Calculated properties

With HSE06, we obtain for Al$_{6}$AsP$_{5}$ in P31m (remark: doubtful: it includes the strain energy of another functional's geometry) an energy of mixing from AlP and AlAs in the P63mc structure of 2.166 meV/atom.